Sn4ZrGeS12 in C2/m by rev-vdW-DF2 -> mean nearest-neighbour (NN) distance of germanium for a coordination number of 6 2.489 Å, mean nearest-neighbour (NN) distance of zirconium for a coordination number of 6 2.576 Å
Pd2NiSiGe3 in Cm by r2SCAN meta-GGA -> mean nearest-neighbour (NN) distance of germanium for a coordination number of 6 2.576 Å, mean nearest-neighbour (NN) distance of silicon for a coordination number of 6 2.512 Å
Ac4SiGeI4 in P2/m by rev-vdW-DF2 -> mean nearest-neighbour (NN) distance of germanium for a coordination number of 6 3.183 Å, mean nearest-neighbour (NN) distance of silicon for a coordination number of 6 3.177 Å